According to transition-state theory on HSE06-D3(BJ)//r2SCAN+rVV10, the etch step F2(g) → F (on a further Si) + F (on its neighbour Si and the site's own Ge), with the surface's Si-Ge (the named bond) parted (the first reaction of F2 near the Ge-Si back bond of (*Si)2(*SiF)GeF; Ge in place of the reacting Si atom) on Si(100)-(2×1), with one F on each dimer atom (1.18 nm² cell) (remark: r2SCAN+rVV10 missed its lab check on barriers; another bond may react more easily) has a log10 of the rate of crossing the barrier in s⁻¹ (from the gas at 1 Torr, per free site, 25 °C) of 0.3, a log10 of the rate of crossing the barrier in s⁻¹ (from the gas at 1 Torr, per free site, 250 °C) of 1.6 and a log10 of the rate of crossing the barrier in s⁻¹ (from the gas at 1 Torr, per free site, 600 °C) of 2.4.
According to transition-state theory on HSE06-D3(BJ)//r2SCAN+rVV10 with a ωB97M-V cluster correction, the etch step (*O)3SiF + HBr(g) → (*O)2SiBrF + *OH (HBr breaking the Si-O back bond) on α-cristobalite SiO2(101) surface with 4.9 single silanols/nm² (1.63 nm² cell) (remark: r2SCAN+rVV10 missed its lab check on barriers) has a log10 of the rate of crossing the barrier in s⁻¹ (from the gas at 1 Torr, per free site, 25 °C) of -18.2, a log10 of the rate of crossing the barrier in s⁻¹ (from the gas at 1 Torr, per free site, 250 °C) of -9.5, a log10 of the rate of crossing the barrier in s⁻¹ (from the gas at 1 Torr, per free site, 600 °C) of -4.8, a log10 of the rate constant of crossing the barrier in s⁻¹ (from the adsorbed state, 25 °C) of -13.5, a log10 of the rate constant of crossing the barrier in s⁻¹ (from the adsorbed state, 250 °C) of -2.6 and a log10 of the rate constant of crossing the barrier in s⁻¹ (from the adsorbed state, 600 °C) of 3.2.